Simulation summary

compound & symmetry & system & functional & remark & result \\
\hline
bond scission in SiHCH3* yielding SiCH3* + H* on Si-terminated HfSi(210) (axes chosen so that b < c < a) & - & - & optB88-vdW//rev-vdW-DF2 & the same calculation in rev-vdW-DF2 missed its lab check & intrinsic activation energy of the surface step, from the adsorbed reactant 0.62 eV \\
Al7BN8 & Cm & Cr_Al, atomically ordered alloy, substitution at the 4b Wyckoff site, 4 neighbouring N atoms, average site–N distance 1.90 Å & r²SCAN & - & μ_Cr in the PAW sphere at defect charge state q = +1 1.80 μ_B; μ_Cr in the PAW sphere at defect charge state q = 0 2.55 μ_B; μ_Cr in the PAW sphere at defect charge state q = -1 2.99 μ_B \\